Computed values

r2SCAN+SOC run on ordered BaSrTiSe2.5S1.5 (space group P1) finished: E_mix (ref. BaSrTiS4 and BaSrTiSe4, both P21/m) = -0.240 meV atom⁻¹
Hartree-Fock run on SrGaAlTe4 (space group P4/nbm) finished: lowest zone-centre optic mode frequency (negative when imaginary) = 38.13 cm-1
PBEsol run on MgBeSe2 (space group Cm) (remark: doubtful) finished: directionally averaged hole effective mass (harmonic mean) = 0.465 mₑ
LDA run on CrFeSe2 (space group P-4m2) (remark: not the ground state) finished: net magnetization = 0.64 μ_B/atom
N12 run on CoGeN2 (space group P6_3/mmc) (remark: without LO-TO splitting) finished: top zone-centre optical mode = 716 cm-1
HSE06 run on Ti2Co (space group I4/mcm) finished: density of electronic states g(E) within roughly 0.4 eV on either side of the Fermi level = 0.709 states/eV per atom, highest phonon frequency at q = 0 for the cell used in the calculation = 320.5 cm-1
HSEsol run on NiGeO3 (space group R-3) finished: bulk modulus = 233 GPa
optB88-vdW run on ScHfRhZn (space group P4mm) (remark: doubtful) finished: density of electronic states g(E) within roughly 0.2 eV on either side of the Fermi level = 0.866 states/eV per atom, mean Fermi speed = 2.885 10⁵ m/s
LAK run on NaLaRuH6 (space group F-43m), +6.75% shear strain between [001] and [110] finished: strain energy = 5.232 meV atom⁻¹, σ_shear = 2.235 GPa
r2SCAN run on CoNiAgIr (space group Pmm2), -1% uniaxial strain along [010] finished: lowest zone-centre optic mode frequency (negative when imaginary) = 88.74 cm-1
r2SCAN run on BaAg3Ga (space group I4mm) finished: lowest zone-centre optic mode frequency (negative when imaginary) = 22.12 cm-1
HSE06 run on V2Ru (space group P-3m1) (remark: without LO-TO splitting) finished: top zone-centre optical mode = 305 cm-1
r2SCAN run on CrMoSi4C6 (space group P3m1) finished: average volume per atom = 10.9 Å³ per atom
MACE-MPA-0 (machine-learned potential) run on ordered WSi0.5Ge1.5 (space group C2) finished: average volume per atom = 14.7 Å³ per atom
HISS run on BaZnCd3 (space group I4mm), on the lattice of BaZnIn3 (remark: without LO-TO splitting) finished: top zone-centre optical mode = 129 cm-1
PBEsol run on Pb3Ge2Se2Te3 (space group R3m) (remark: without LO-TO splitting) finished: top zone-centre optical mode = 159 cm-1
SCAN0 run on LiMgSeI (space group R3m) finished: average volume per atom = 28.3 Å³ per atom
QSGW run on ZnHfN2 (space group P3m1), at 15 GPa finished: computed electronic band gap = 3.74 eV
MN12-SX run on ordered Sc0.2Al0.4Ga0.4N (space group R3m) finished: computed electronic band gap = 3.72 eV
PBEsol run on HfIrGa (space group F-43m) finished: lowest zone-centre optic mode frequency (negative when imaginary) = 131.6 cm-1
PBEsol run on YGe2NbO8 (space group I-4) finished: electron effective mass = 1.83 mₑ
SevenNet-0+D3(BJ) (machine-learned potential) run on ordered Hg0.25Zn0.75Se0.5Te0.5 (space group P3m1) finished: average volume per atom = 26.9 Å³ per atom
r2SCAN run on V4SnC2Se (space group P-6m2) finished: E_form = -0.55 eV atom⁻¹
PBEsol+D3(BJ) run on RbKCaH4 (space group I4mm), +1.8% shear strain between [001] and [100] finished: strain energy = 0.212 meV atom⁻¹, σ_shear = 0.201 GPa
PBEsol run on KTlGeCl6 (space group F-43m) (remark: doubtful) finished: directionally averaged hole effective mass (harmonic mean) = 1.383 mₑ
PBEsol run on ordered Sr0.5Ca0.5Cd2O3 (space group C2) finished: average volume per atom = 13.6 Å³ per atom
PET-MAD-S 1.6 (machine-learned potential) run on MoIr (space group P-6m2) (remark: without LO-TO splitting) finished: top zone-centre optical mode = 201 cm-1
PBEsol run on Nb3Pd (space group Cmmm) finished: mean Fermi speed = 4.558 10⁵ m/s, orientationally averaged unscreened plasma frequency = 6.096 eV, direction-averaged ρλ = 7.618 10⁻¹⁶ Ω m², relative energy vs. the Pm-3n polymorph = -8.53 meV atom⁻¹
HSE06 run on ordered BeSn0.5Ge0.5P2 (space group I-4), -0.5% biaxial strain in the (001) plane finished: lowest zone-centre optic mode frequency (negative when imaginary) = 122.3 cm-1
WC run on BaAg2Ga2 (space group I4/mmm) finished: stiffness matrix element C33 = 89.85 GPa, stiffness matrix element C44 = 24.08 GPa, Poisson's ratio (Hill) = 0.341, polycrystalline P-wave velocity = 3.562 km/s, vt (polycrystal) = 1.750 km/s, Debye temperature derived from elastic moduli = 206.0 K
r2SCAN run on SnZn4S5 (space group Imm2) finished: directionally averaged hole effective mass (harmonic mean) = 1.769 mₑ
mBJ run on potassium orthovanadate (space group I-42m) finished: computed electronic band gap = 4.84 eV